We ran ωB97M-V/C-PCM//B3LYP-D4 on the wet-etch step in which HCl in water breaks the Y-O bond of the Y2O3 cluster model Y(OH)F(H2O)-OY(OH)2(H2O) (with 3 extra waters treated explicitly, 1 mol L⁻¹ preassembled etchant, metal first coordinates the incoming group) (remark: this method missed its lab check; the metal has fewer neighbors than in many solids, so may react far more easily than its film; the metal may hold too few waters; ωB97M-V's barriers on metals are below measured ones; forms with a further bridge, which can be much lower, were left out) and found that its log10 of the Eyring rate constant per bond (s⁻¹) at 25 °C and 1 M preassociated etchant is 0.3.

When an In atom (bonded to 6 O at 2.13 to 2.32 Å) in non-crystalline In-Zn oxide of metal composition In:Zn = 1:1 (defect-free, melt-quenched sample 7) is calculated with r2SCAN with semicore states (remark: such values missed their lab check, which had only other elements; a learned potential made the glass), the indium-115 quadrupolar coupling C_Q is -159 MHz.

When the Lu_{Hf}–Lu_{Hf} pair in m-HfO2 (total magnetization (μB): 1 for q = -1, 0 for q = -2, metastable minimum for q = -2) is calculated with DD-r2SCAN (remark: one charge is never the lowest (negative U); the pair isn't bound at some charges; such values missed their lab check), the ħΩ (charge -1, -1/-2 configuration coordinate) is 26 meV, the lattice relaxation energy in charge state -2, starting from the relaxed structure of charge state -1 is 1.35 eV, the electron–phonon coupling strength (Huang–Rhys factor) in charge state -2, from the geometry of charge state -1 is 42, the ħΩ (charge -2, -1/-2 configuration coordinate) is 28 meV and the full width at half maximum of the emission band at 0 K for electron capture at charge -1 is 0.53 eV.

When S diffusion along the coincidence interface of Mo(110) with Ti-terminated TiN(111) (surface cell ratio 14:13, misorientation 0.8°, ε1 = 0.2% and ε2 = -2.7% in TiN) is calculated with r2SCAN meta-GGA (remark: this method missed its lab check; an idealized interface), the relative energy of substitutional S, referenced to the most stable S state there is 0.00 eV and the energy of the S interstitial/interstitialcy relative to the lowest-energy S configuration there is 0.00 eV.

We ran r2SCAN on r2SCAN+rVV10 geometries on reacted MoO2Cl2 (inserted into a surface Ge-Ge bond) on Ge(100)-(2×1), with one H on each dimer atom (coverage 0.78 per nm²) (remark: other products may be lower) and found that its ΔE_vac relative to the adsorbate-free surface is 0.73 eV.

When an In atom (bonded to 5 O; 3.47 Å from the defect) at an O vacancy (charge +2; the missing O was bonded to 1 In, 1 Ga and 1 Zn; nearest metals In at 2.3 Å, Zn at 2.7 Å, Zn at 2.7 Å, Ga at 3.2 Å and Ga at 3.4 Å) in a-InGaZnO (In:Ga:Zn = 4:2:3) is calculated with LAK on r2SCAN geometries (remark: such values missed their lab check, which had only other elements; a learned potential made the glass; includes a lasting rearrangement of the glass; the sign means little, as η is near 1), the indium-115 quadrupolar coupling C_Q is 191 MHz.

We ran r2SCAN on HSE06 geometries on Pt_{Zr} in baddeleyite (ZrO2) (charge +1, spin 1/2, about C1 symmetry, nucleus: Zr with 7 O at 2.03 to 2.38 Å, 2.38 Å from the atom with the most spin) and found that its Voronoi atomic spin population ρ is -0.006 electrons.

When Re_{Al} in wurtzite AlN (space group #186) (charge -1, spin 5/2, about C3v symmetry, nucleus: Re with 4 N at 2.09 to 2.15 Å, part of the defect and with the most spin) is calculated with r2SCAN on HSE06 geometries, the Voronoi atomic spin population ρ is 3.359 electrons.